First-principles data

Sr$_3$PbNiO$_6$ (space group R$\bar{3}$c, #167), 300 K
functional: r2SCAN+U
cubic force at classical thermal amplitudes (% of harmonic): 16
four-phonon percentage of the total scattering rate of heat-carrying phonons: 4
percentage of κ$_{lat}$ carried by phonon coherences: 10

ZrV$_2$O$_7$ (space group Pa$\bar{3}$, #205), O 1s XPS peak
functional: DFT-HSE06
core-level binding energy referenced to the VBM: 526.36 eV

RbAsF$_6$ (space group R$\bar{3}$, #148)
functional: DFT-r2SCAN
mean Rb on-site force constant: 31 N/m
mean As on-site force constant: 845 N/m
mean F on-site force constant: 186 N/m

K$_2$ZnCl$_4$ (space group Pna2$_1$, #33)
functional: r2SCAN+rVV10
P$_s$: 0.4 μC/cm²
switching energy barrier ΔE (upper limit): 0.0 meV atom⁻¹
upper limit on the depth of the polar energy well: 0.0 meV atom⁻¹
energy of the nonpolar reference structure relative to the polar phase: 0.0 meV atom⁻¹

Ca$_2$Pt$_3$Si (space group R$\bar{3}$m, #166)
functional: DFT-r2SCAN
phonon cutoff energy: 39 meV

AsSe$_2$ (space group C2, #5)
functional: r2SCAN + SOC
S$_{undoped}$(600 K) with DOS scattering: 522 μV K⁻¹
S$_{undoped}$(900 K) with DOS scattering: 352 μV K⁻¹

MgCoGe$_2$O$_6$ (space group P$\bar{1}$, #2), 600 K
functional: r2SCAN+U
phonon thermal conductivity in the a direction inside one 100 nm grain: 5.0 W m⁻¹ K⁻¹
lattice thermal conductivity along the b axis within a single 100 nm grain: 3.4 W m⁻¹ K⁻¹
intragrain lattice thermal conductivity along c for a grain size of 100 nm: 3.4 W m⁻¹ K⁻¹

Bi$_5$Nb$_3$O$_{15}$ (space group Pnc2, #30)
functional: DFT-HSE06
ion-clamped dielectric constant: 5.25
refractive index n: 2.29
Δn: 0.095
below-bandgap Fresnel reflectance: 0.154
α$_{el}$: 45.3 Å³ per formula unit

W$_3$O$_6$(P$_2$O$_7$) (space group P2$_1$/m, #11)
functional: r2SCAN+U
remark: has imaginary modes; without LO-TO splitting
highest phonon wavenumber at q = 0 (without LO–TO splitting): 1190 cm^-1

half-Heusler TiPtGe, electrons in the conduction band
functional: r2SCAN + SOC
remark: The undoped crystal's own electrons and holes change the coefficient by 10 μV/K or more up to 10¹⁹ per cm³ at 900 K, and the second set's often at heavier doping and lower temperature too. Those values hang on the gap, and on giving electrons and holes the same relaxation time
maximum S²σ/τ at 300 K: 11 ×10¹⁰ W/(m K² s)
maximum S²σ/τ at 600 K: 43 ×10¹⁰ W/(m K² s)
maximum S²σ/τ at 900 K: 74 ×10¹⁰ W/(m K² s)

3R-CuInO$_2$, 300 K
functional: DFT-r2SCAN
cubic force at classical thermal amplitudes (% of harmonic): 19
four-phonon percentage of the total scattering rate of heat-carrying phonons: 10
percentage of κ$_{lat}$ carried by phonon coherences: 0.00

Pr2SiO4Te (space group Pbcm)
functional: DFT-r2SCAN
Fröhlich coupling constant α for electrons: 2.56
electron polaron binding energy E$_p$: 95 meV
polaron-renormalized electron effective mass: 1.6 m_e
Frohlich coupling strength for holes: 3.46
stabilisation energy of the hole polaron: 132 meV
⟨ħω_LO⟩: 35 meV

CrSbO$_5$ (space group C2/c, #15)
functional: r2SCAN+U and HSE06
frequency of the highest polar LO mode: 973 cm^-1

IrPTe (space group P2$_1$/c, #14)
functional: DFT-r2SCAN
vib. free energy (50 K): 41 meV atom⁻¹
vib. free energy (100 K): 39 meV atom⁻¹
vib. free energy (200 K): 24 meV atom⁻¹
vib. free energy (298 K): 0.0 meV atom⁻¹
vib. free energy (600 K): -115 meV atom⁻¹
vib. free energy (1000 K): -325 meV atom⁻¹

Zn3Al2Te6 (space group R3), holes
functional: HSE06 + SOC
thermoelectric power (TEP) at 600 K with doping of 1e+18 per cubic centimetre: 597 μV K⁻¹
thermoelectric power (TEP) at 600 K with doping of 1e+19 per cubic centimetre: 399 μV K⁻¹
thermoelectric power (TEP) at 600 K with doping of 1e+20 per cubic centimetre: 207 μV K⁻¹
thermoelectric power (TEP) at 600 K with doping of 1e+21 per cubic centimetre: 62 μV K⁻¹

monoclinic LiYO$_2$ (space group P2$_1$/c, #14), 300 K
functional: DFT-r2SCAN
median mean free path of heat carriers: 34 nm
median v$_g$ of heat-carrying phonons: 3.3 km/s
median phonon lifetime (heat-carrying modes): 10 ps

K$_2$O$_2$ (space group Cmce, #64), electrons in the conduction band
functional: r2SCAN + SOC
thermoelectric power (TEP) at 300 K with doping of 1e+18 per cubic centimetre: -571 μV K⁻¹
thermoelectric power (TEP) at 300 K with doping of 1e+19 per cubic centimetre: -374 μV K⁻¹
thermoelectric power (TEP) at 300 K with doping of 1e+20 per cubic centimetre: -188 μV K⁻¹
thermoelectric power (TEP) at 300 K with doping of 1e+21 per cubic centimetre: -57 μV K⁻¹

Cs$_4$Bi$_2$MnCl$_{12}$ (space group R$\bar{3}$m, #166)
functional: r2SCAN+U+rVV10
cell volume per atom: 31.1 Å^3/atom

CeFeGe$_3$ (space group I4mm, #107)
functional: DFT-r2SCAN
mean Ce on-site force constant: 94 N/m
mean Fe on-site force constant: 215 N/m
mean Ge on-site force constant: 114 N/m

AgAlGeS$_4$ (space group I$\bar{4}$, #82)
functional: DFT-r2SCAN
NN Ge–S separation: 2.23 Å
NN Al–S separation: 2.26 Å
NN Ag–S separation: 2.55 Å

LiNiH$_3$ (space group Pm$\bar{3}$m, #221), valence-band holes
functional: r2SCAN + SOC
remark: The undoped crystal's own electrons and holes change the coefficient by 10 μV/K or more up to 10²¹ per cm³ at 300 K, up to 10²¹ at 600 K and up to 10²¹ at 900 K, and the second set's often at heavier doping and lower temperature too. Those values, of which some even have their sign reversed, hang on the overlap, and on giving electrons and holes the same relaxation time. r2SCAN can close a real gap. HSE06 gives these bands no gap
thermoelectric power (TEP) at 900 K with doping of 1e+18 per cubic centimetre: -5 μV K⁻¹
thermoelectric power (TEP) at 900 K with doping of 1e+19 per cubic centimetre: -5 μV K⁻¹
thermoelectric power (TEP) at 900 K with doping of 1e+20 per cubic centimetre: -5 μV K⁻¹
thermoelectric power (TEP) at 900 K with doping of 1e+21 per cubic centimetre: -6 μV K⁻¹

SrPd(PO4)2 (space group C2/c)
functional: DFT-r2SCAN
average phonon frequency of the Sr atoms: 122 cm^-1
average phonon frequency of the Pd atoms: 270 cm^-1
average phonon frequency of the P atoms: 621 cm^-1
average phonon frequency of the O atoms: 514 cm^-1

RhTaO4 (space group I41md)
functional: DFT-r2SCAN
maximum thickness-shear-mode (TSM) coupling coefficient k²: 1.0 %
maximum e$_{31}$,f: 0.79 C m⁻²
energy harvesting figure of merit in the optimum orientation: 2.8 GPa

monoclinic LaTaO$_4$ (space group P2$_1$/c, #14)
functional: DFT-r2SCAN
per-axis rms displacement of La atoms from equilibrium at 298 K: 0.075 Å
per-axis rms displacement of Ta atoms from equilibrium at 298 K: 0.065 Å
per-axis rms displacement of O atoms from equilibrium at 298 K: 0.084 Å

AgBO$_2$ (space group I$\bar{4}$2d, #122)
functional: DFT-r2SCAN
mean Ag on-site force constant: 94 N/m
mean B on-site force constant: 350 N/m
mean O on-site force constant: 301 N/m

CuInGeSe4 (space group I-4), holes
functional: HSE06 + SOC
maximum power factor per unit relaxation time (PF/τ) for Seebeck magnitudes ≥ 100 μV/K at 300 K: 12 ×10¹⁰ W/(m K² s)

CaAu$_2$(SO$_4$)$_4$ (space group C2/m, #12)
functional: DFT-r2SCAN
low-frequency dielectric constant: 6.4

Sr4Al6MoO16 (space group I-4m2), holes
functional: HSE06 + SOC
maximum S²σ/τ at 300 K: 4.9 ×10¹⁰ W/(m K² s)
maximum S²σ/τ at 600 K: 11 ×10¹⁰ W/(m K² s)
maximum S²σ/τ at 900 K: 13 ×10¹⁰ W/(m K² s)

HfAuAl (space group F-43m), at 300 K
functional: DFT-r2SCAN
frequency ω at which the normalized cumulative κ$_L$ reaches 50%: 59 cm^-1
frequency ω at which the normalized cumulative κ$_L$ reaches 90%: 103 cm^-1

Sr$_2$GdO$_4$ (space group Pbam, #55)
functional: DFT-r2SCAN
vib. free energy (50 K): 45 meV atom⁻¹
vib. free energy (100 K): 43 meV atom⁻¹
vib. free energy (200 K): 30 meV atom⁻¹
vib. free energy (298 K): 7 meV atom⁻¹
vib. free energy (600 K): -102 meV atom⁻¹
vib. free energy (1000 K): -305 meV atom⁻¹

perovskite LaRhO$_3$
functional: r2SCAN + SOC
remark: The undoped crystal's own electrons and holes change the coefficient by 10 μV/K or more up to 10¹⁸ per cm³ at 600 K and up to 10¹⁹ at 900 K, and the second set's often at heavier doping and lower temperature too. Those values, of which some even have their sign reversed, hang on the gap, and on giving electrons and holes the same relaxation time. r2SCAN usually makes a gap too narrow. HSE06 gives these bands a gap of 2.12 eV
intrinsic S$_{aa}$(600 K): -474 μV K⁻¹
intrinsic S$_{aa}$(900 K): -379 μV K⁻¹
thermoelectric power of the undoped crystal parallel to the b axis at 600 K: 326 μV K⁻¹
thermoelectric power of the undoped crystal parallel to the b axis at 900 K: 70 μV K⁻¹
Seebeck coefficient along c at zero doping and T = 600 K: -452 μV K⁻¹
Seebeck coefficient along c at zero doping and T = 900 K: -382 μV K⁻¹

ZnTiSiO$_5$ (space group Cc, #9)
functional: DFT-r2SCAN
stiffness matrix element C$_{11}$: 170 GPa
stiffness matrix element C$_{12}$: 124 GPa
stiffness matrix element C$_{13}$: 86.2 GPa
stiffness matrix element C$_{22}$: 283 GPa
stiffness matrix element C$_{23}$: 101 GPa
stiffness matrix element C$_{33}$: 177 GPa